formula; space group; functional; result
La2IrPd3Ga4; P-4m2; r2SCAN; calculated fundamental gap including spin–orbit effects 0.00 eV
MnFe2(PO4)2·2H2O; P-1; r2SCAN+U; "mean Mn spin moment together with the spin it induces in its surroundings 5 Bohr magnetons; mean Fe spin moment together with the spin it induces in its surroundings 4 Bohr magnetons"
Ca2MgZn; Cmcm; r2SCAN; "Fermi-level DOS projected onto Ca 3d orbitals (per eV per Ca atom) 0.74; Fermi-level DOS projected onto Zn 3d orbitals (per eV per Zn atom) 0.005"
SrSiF; R-3m; r2SCAN; V/N 20.7 Å³/atom